DFT results

| crystal | symmetry | case | method | remark | result |
|---|---|---|---|---|---|
| the aqueous conversion of [Ce(C2O4)3(H2O)2]³⁻ (distorted dodecahedral, doublet, ligand bound by 6 carboxyl O) to [Ce(C2O4)3(H2O)]³⁻ (capped octahedral, doublet, ligand bound by 6 carboxyl O) | - | balanced by liquid water; ligand, in any protonation state: oxalate | ωB97M-V/SMD//B3LYP-D4 with no outer waters | not checked against measurements | standard Gibbs energy difference (products − reactants) at 25 °C 8.6 kJ mol⁻¹ |
| the gas-phase dissociative ionization e⁻ + CoCp(vtms) → CoCp + SiMe3(vinyl)⁺ + 2 e⁻ | - | vtms: vinyltrimethylsilane | ωB97M-V//ωB97X-D3(BJ) | not checked against measurements | thermochemical threshold E_th(0 K) 10.95 eV |
| the reaction Ru(tmm)(CO)3* → Ru(CH2C(CH)CH2)(CO)3* + H* on Ru(10-15) precovered with 11.8 H per nm² | - | 1.69 nm² cell, tmm: trimethylenemethane | harmonic transition-state theory on rev-vdW-DF2 | this method missed its lab check on clean surfaces' barriers; may be too fast, as any rise to the separated fragments isn't counted | log10(reaction probability per collision from the gas) at 300 °C, site blocking by the layer ignored 0.0 |
| wurtzite AlN | P63mc | Ca on Al's site next to Zr on Al's site, charge +1, spin 1/2, about C1 symmetry, nucleus: Al with 4 N at 1.85 to 1.90 Å, 1.9 Å from the atom with the most spin, the higher in isotropic coupling's size of 2 such | r²SCAN on HSE06 geometries | the isotropic part lacks core polarization | ²⁷Al Fermi contact coupling A_iso -26.5 MHz; b(²⁷Al) = (A_∥ − A_iso)/2 0.54 MHz |
| alpha-Al2O3 | R-3c | Mg on Al's site next to N on O's site, charge 0, spin 1, about C1 symmetry, nucleus: O with 4 Al at 1.85 to 2.01 Å, 2.63 Å from the atom with the most spin | DD-PBE0 on HSE06 geometries | - | ¹⁷O isotropic hyperfine coupling constant -5.12 MHz; ¹⁷O anisotropic HFCC A_aniso (A∥ = A_iso + 2A_aniso) -4.04 MHz; C_Q(¹⁷O) 2.04 MHz; spin density integrated over the atom's Voronoi cell 0.040 electrons |
| amorphous In-Zn oxide (In:Zn = 1:3) | - | Zn atom (bonded to 4 O; 2.90 Å from the defect) at an O vacancy with one H 3.5 Å away (charge -1; as H on metal; the missing O was bonded to 1 In and 3 Zn; the metals nearest to the vacant site are Zn at 1.5 Å, Zn at 2.0 Å, Zn at 2.1 Å, In at 2.1 Å and In at 3.5 Å) | r2SCAN | not checked against measurements; a learned potential made the glass; it may ionize in a larger cell; metals trap two of the electrons, and in HSE06 such forms are almost never as stable as charge +1; without the cell's charged background, about 0.2 eV higher per unit of positive charge; with the core hole its sign may differ | Zn 1s binding energy shift in the initial-state approximation, relative to the Zn mean in the pristine film 0.15 eV; initial-state Zn 1s core-level shift (CLS) from the same atom's binding energy in the pristine structure 0.11 eV |
| Al(dmap)I2 adsorbed on Al/Cu-terminated η2-CuAl(001) (axes b < c < a) | - | dmap: 1-dimethylamino-2-propoxide | optB88-vdW//rev-vdW-DF2 | the same calculation in rev-vdW-DF2 missed its lab check on binding energies; some starts fell apart, so it may be short-lived | Gibbs adsorption energy within the harmonic approximation at 200 °C and 10 Pa -1.04 eV; Gibbs adsorption energy within the harmonic approximation at 300 °C and 10 Pa -0.73 eV; Gibbs adsorption energy within the harmonic approximation at 400 °C and 10 Pa -0.43 eV |
| isolated Co adatom on Ir(111) under 1.5% biaxial tensile strain | - | - | RPBE | not checked against measurements | E_a for hopping along the fast-diffusion direction 0.257 eV |
| β-N₄Si₃ | No. 176 | Al-on-Si substitution adjacent to a vacancy on the N sublattice (Al_Si–V_N), charge -1, Cs symmetry, local vibrational mode: the 2nd highest of 2, mostly of atoms other than the defect's Al, in a phonon gap | r2SCAN | its lab check passed, but had no case like this | isotopic shift in harmonic frequency on replacing ¹⁴N with ¹⁵N at a site 1.88 Å from the defect's Al -14.4 1/cm |
| amorphous In-Ga-Zn-O (In:Ga:Zn = 3:2:1) | - | In atom (bonded to 6 O; 3.68 Å from the defect) at an O vacancy holding two H (charge 0; as two H on metals; the missing O was bonded to 3 In and 1 Ga; nearest metals In at 2.1 Å, Ga at 2.2 Å, In at 2.4 Å, In at 2.4 Å and Ga at 3.7 Å) | r2SCAN | not checked against measurements; a learned potential made the glass; with the core hole its sign may differ | In 1s binding energy shift in the initial-state approximation, relative to the In mean in the pristine film -0.21 eV; initial-state In 1s core-level shift (CLS) from the same atom's binding energy in the pristine structure -0.02 eV |
| lone Ni ad-atom on Hf(0001) | - | - | RPBE | the same calculation in r2SCAN+rVV10 missed its lab check on barriers; the slab's magnetism may be an artefact | E_a for hopping along the fast-diffusion direction 0.243 eV |
| amorphous InGaO_x (In/Ga = 1/5) | - | O atom (bonded to 3 Ga; to 1 In and 3 Ga without the defect; 2.58 Å from the defect) at interstitial H (charge -1; as a hydroxyl; nearest metals Ga at 2.3 Å, Ga at 2.6 Å, In at 2.7 Å, Ga at 2.8 Å and Ga at 3.1 Å) | r2SCAN | such values missed their lab check; a learned potential made the glass; metals trap two of the electrons, and in HSE06 such forms are almost never as stable as charge +1 | nuclear quadrupole coupling constant C_Q of ¹⁷O 4.93 MHz; electric field gradient asymmetry parameter 0.50 |
| SiGe:Be (F-43m, N_Be = 3.7×10²⁰ cm⁻³, 1.56% of Si sites) | - | ordered alloy, neutral dopants in a periodic supercell, undoped r2SCAN lattice parameters, without SOC | r2SCAN | not checked against measurements | rms hole–impurity matrix element times supercell volume at momentum transfer 0.49 Å⁻¹, 0.26 eV from the band edge 72 eV Å³ |
| monoclinic HfO₂ | - | Sc-on-Hf substitution adjacent to a Ti-on-Hf substitution (Sc_Hf–Ti_Hf), charge 0, spin 1/2, about C1 symmetry, nucleus: O with 3 Hf at 2.05 to 2.20 Å, 2.6 Å from the atom with the most spin | HSE06 | a lower, rearranged state exists | ¹⁷O A-tensor eigenvalue of smallest magnitude -2.03 MHz; ¹⁷O HFC principal value A_ii (second largest in magnitude) -2.61 MHz; principal component of A(¹⁷O) with the largest absolute value -47.6 MHz; core contribution to the ¹⁷O Fermi contact term 12.7 MHz |
| ZrSiO4 | I41/amd | Cr on Si's site | HSE06 | less sure for a partly filled d or f shell; the host's gap may be too narrow; this method missed its lab check | (2+/+) defect level above the top of the valence band 1.19 eV; (2+/+) defect level below the bottom of the conduction band 5.27 eV; (+/0) defect level above the top of the valence band 1.93 eV; donor ionization energy (+/0) 4.53 eV; acceptor ionization energy (0/-) 3.76 eV; (0/-) defect level below the bottom of the conduction band 2.70 eV |
| an α-In2Se3-type monolayer of GaInSSe2 (Se-Ga-S-In-Se from the bottom) | - | the polar form is the one with its fourfold metal below, uniform polarization reversal at fixed lattice, starting with the fourfold metal below and sixfold above, s is the path length over all atoms | r²SCAN+rVV10 | not checked against measurements | central-anion displacement above the metal mid-height at s = 0.32 Å 0.28 Å; central-anion displacement above the metal mid-height at s = 0.64 Å 0.25 Å; central-anion displacement above the metal mid-height at s = 0.97 Å 0.21 Å; central-anion displacement above the metal mid-height at s = 1.29 Å 0.16 Å; central-anion displacement above the metal mid-height at s = 1.62 Å 0.09 Å; central-anion displacement above the metal mid-height at s = 1.95 Å 0.00 Å |